beta-silicon nitride (P63/m, No. 176), point defect Ta_{i}
functional: hybrid DFT (HSE06)
remark: a lower state may be missing; this method missed its lab check on levels
PL band width W(300 K) for hole capture by the +1 state: 0.57 eV